| formula | space group | case | method | remark | result | expt. |
|---|---|---|---|---|---|---|
| HfSiO4 | Pnc2, No. 30 | on the lattice of SiGeO4 | r2SCAN+D3(BJ)-ATM | - | lowest q = 0 optical phonon frequency ν_opt (minus sign if imaginary) -83.54 1/cm; relative permittivity ε_r (electronic contribution, averaged over directions) 4.044; long-wavelength index of refraction (isotropic average) 2.011 | unstrained HfSiO4 (phase not stated): electronic permittivity 3.8 |
| Ba3Bi2 | P-3m1, No. 164 | - | HSE06 | - | theoretical band-gap energy 0.7 eV | - |
| Ta10MoW | C2/m, No. 12 | +0.75% biaxial strain in the (001) plane | r2SCAN | without LO-TO splitting | ω_max(Γ) 204 1/cm | - |
| RbKBr2F2 | Cmcm, No. 63 | +1.5% biaxial strain in the (100) plane | PBEsol | - | strain-induced change in total energy 1.796 meV atom⁻¹; ⟨σ_∥⟩ (tension positive) 0.740 GPa | - |